Simulation summary

[r2SCAN+rVV10] α-cristobalite SiO2(101) with 4.9 single silanols per nm², C atom (in C2H9N2Si; bonded to 3 H and N; one of 2 alike) of the adsorbed product of the step O-SiH(NMe2)2* + NH3 → O-SiH(NH2)(NMe2)* + HNMe2 (earlier: SiH(NMe2)3 binds at O-H and loses NMe2 as HNMe2), coverage 0.61 per nm² (remark: the product may have lower forms): shortest C–H bond length = 1.09 Å, largest bonded C–H distance = 1.10 Å, internuclear distance of the carbon-nitrogen bond = 1.47 Å, perpendicular height above the outermost heavy atom of the adsorbate-free substrate = 1.6 Å
[r2SCAN+rVV10] hydroxylated wurtzite ZnO(0001), with 5.6 bridging OH per nm², C atom (in C8H24N4Ta; bonded to 3 H and N; one of 8 alike) of the adsorbed product of the step O-H* + Ta(NMe2)5 → O-Ta(NMe2)4* + HNMe2, coverage 0.92 per nm² (remark: the slab has an unscreened polarization field; the product may have lower forms): shortest C–H bond length = 1.09 Å, largest bonded C–H distance = 1.11 Å, internuclear distance of the carbon-nitrogen bond = 1.44 Å, perpendicular height above the outermost heavy atom of the adsorbate-free substrate = 2.3 Å
[r2SCAN+rVV10] am-InGaZnO₄ with a surface OH concentration of 6.9 per nm², C atom (in C6H18N3Ta; bonded to 3 H and N; one of 6 alike) of the adsorbed product of the step O-H* + O-Ta(NMe2)4* → (O)2Ta(NMe2)3* + HNMe2 (earlier: Ta(NMe2)5 binds at O-H and loses NMe2 as HNMe2), θ = 0.86 nm⁻² (remark: one small patch, and a learned potential made the glass; the surface is metastable, as it has a lower form; the product may have lower forms): shortest C–H bond length = 1.09 Å, largest bonded C–H distance = 1.10 Å, internuclear distance of the carbon-nitrogen bond = 1.46 Å, perpendicular height above the outermost heavy atom of the adsorbate-free substrate = 3.6 Å
[r2SCAN+rVV10] bare β-Si3N4(0001), C atom (bonded to 3 H and N; C-N 1.47 Å; one of 9 alike) of intact adsorbed Ta(NMe2)5, coverage 0.67 per nm² (remark: the surface is metastable, as it has a lower form; at best metastable, as a reacted form is lower): shortest C–H bond length = 1.08 Å, largest bonded C–H distance = 1.10 Å, perpendicular height above the outermost heavy atom of the adsorbate-free substrate = 5.0 Å